First-principles data

Within WC, BiMgInH6 (P3m1) (remark: doubtful: the gap is so narrow that the bands may be crossed or inverted) is found to have a calculated band gap of 0.03 eV.
Al3InC3 (P-6m2) (uniaxial strain ∥ [1-100]: -1.5%) was studied in DFT (PBEsol), where its calculated band gap equals 0.00 eV.
Within DFT (PBE), YLa5O9 (P3m1) is found to have a calculated band gap of 3.82 eV.
As measured, unstrained InSe (rhombohedral, R3m) has a band gap of 1.32 eV (indirect). InSe (indium(II) selenide) (Pnnm) (fixed InS cell) was studied in PBEsol+D3(BJ), where its calculated band gap equals 0.00 eV.